DFT results

At the DFT (r2SCAN) level, Ir on Sn's site in Zn2SnO4 (P4122) shows a nearest-neighbour distance d_NN of Ir (neighbour: O), charge -1 of 2.07 Å and an Ir dopant offset from the lattice site at q = -1 of 0.07 Å.